Within r²SCAN, an oxygen divacancy in rhombohedral perovskite lanthanum aluminium oxide (charge state +2) (remark: the vacancy's electrons may be shared out unevenly) is found to have a Bader charge of Al (one atom 3.2 Å from the defect's centre) of 2.46 e, a Bader charge of O (one atom 3.3 Å from the defect's centre) of -1.57 e, a Bader charge of O (one atom 3.4 Å from the defect's centre) of -1.57 e, a Bader charge of La (one atom 3.5 Å from the defect's centre) of 2.12 e, a Bader charge of O (mean over 2 atoms 3.5 Å from the defect's centre) of -1.57 e and a Bader charge of O (mean over 2 atoms 3.9 Å from the defect's centre) of -1.57 e.
A surface Al atom (bonded to 3 N, and to N of the adsorbate; 0.2 Å above the adsorbate-free surface's top heavy atom) beside the adsorbed product of the step SiH3(NiPr2) → SiH3* + NiPr2* on clean AlN(10-10) (θ = 1.08 nm⁻²) was studied in r2SCAN on r2SCAN+rVV10 geometries (remark: the product may have lower forms), where its Bader charge of Al (ground state) equals 2.41 e and its Bader charge of Al (with the core hole, counting its charge) equals 2.67 e.